DFT results

## the aqueous cleavage of the Si-O bond of Si(OH)3-OSiH3 (a cluster model of SiO2) by HF, no further explicit waters, etchant at 1 mol/L, associative path
B3LYP-D4/C-PCM results
remark: this method missed its lab check
Gibbs free energy rise ΔG (25 °C, between the two barrier-defining points of ωB97M-V): 102.9 kJ mol⁻¹

## amorphous InGaZnO4 of low density (5.53 g/cm³), Zn atom (bonded to 4 O at 1.93 to 2.02 Å), defect-free, quenched sample 6
LAK on r²SCAN geometries results
remark: such values missed their lab check; a learned potential made the glass
⁶⁷Zn quadrupolar coupling constant C_Q: -26.5 MHz